DFT results

crystal; case; theory; remark; result
reaction MoCp2Cl2* → MoCpCl2* + (Cp)* on Mo(110) precovered with 9.1 CO per nm²; lateral cell area: 1.75 nm²; harmonic transition-state theory on RPBE//rev-vdW-DF2; "the barrier may be far too high, as the path may not begin at the reactant's lowest pose; any barrier to entering the layer is left out; no saddle, and the path may rise further; may be too fast, as any rise to the separated fragments isn't counted"; log10 of the reactive uptake coefficient at 300 °C, excluding site blocking by the layer -16.1
CH3OH adsorbed on the ZrAl3(110) surface, D0₂₃ structure, Al-terminated; -; RPBE//rev-vdW-DF2; the same calculation in rev-vdW-DF2 missed its lab check on binding energies; "ΔG_ads (harmonic approximation, 200 °C, 10 Pa) 0.84 eV; ΔG_ads (harmonic approximation, 300 °C, 10 Pa) 1.08 eV; ΔG_ads (harmonic approximation, 400 °C, 10 Pa) 1.31 eV"